Calculated properties

Calculations on the As–Mg complex (AsSi–MgSi) in 4H-SiC with r2SCAN yield a binding energy (positive means attraction) for (As(Si)–Mg(Si)) (q = +1) formed from As(Si) (q = +1) + Mg(Si) (q = 0) of 0.16 eV, a binding energy (positive means attraction) for (As(Si)–Mg(Si)) (q = 0) formed from As(Si) (q = +1) + Mg(Si) (q = -1) of 0.48 eV and a binding energy (positive means attraction) for (As(Si)–Mg(Si)) (q = -1) formed from As(Si) (q = +1) + Mg(Si) (q = -2) of 0.86 eV.